At the r²SCAN+rVV10 level, monoclinic (P21/c) ZrO2 with Al on 6.25% of the cation sites and compensating vacancies on 1.56% of the O sites, with the dopants filling adjacent cation planes in turn, normal to the polar phase's b axis (stress-free, Zr30Al2O63 cell) shows a mean Born effective charge on Al atoms of 3.44 e, a mean Born effective charge on Zr atoms of 5.23 e and a mean Born effective charge on O atoms of -2.60 e.

At the rev-vdW-DF2//r²SCAN+rVV10 level, the reaction Zr* + 4 F* + 2 C2H6(g) → ZrF2(C2H5)2(g) + 2 HF(g) at the added Zr atom (originally bonded to 6 F) on β-ZrF4(100) with one added ZrF4 unit (1.54 nm² cell) (remark: r2SCAN+rVV10 missed its lab check on which materials etch) shows a ΔE_rxn per atom removed (overall reaction) of 6.24 eV.

According to r²SCAN on r²SCAN+rVV10 geometries, the reaction B-O + H2 → B-H + H-O of one molecule with one B-O bond in BPSG (Si28B6P4O75 model, Si:B:P = 14:3:2) (one site chosen for a low-lying TS, bond length 1.37 Å, attacked B neighbors: 3 O, leaving O neighbors: 1 B + 1 Si, B–O–Si angle: 129°) (remark: barely checked against measurements; the glass is a bond-switching model; probably about 0.2 eV too low, to judge by coupled cluster on molecules; the highest of 2 saddles) has a TS energy (relative to the isolated molecule and bare glass) of 1.84 eV and a barrier height from the molecule's lowest-energy configuration adjacent to the bond of 1.37 eV.

According to RPBE//rev-vdW-DF2, the CNC(CH3)(O)NC/Rh(111) adsorption system (remark: the same calculation in rev-vdW-DF2 missed its lab check) has an E_f (vs. CH4(g), NH3(g), H2O(g), H2(g)) of 8.43 eV.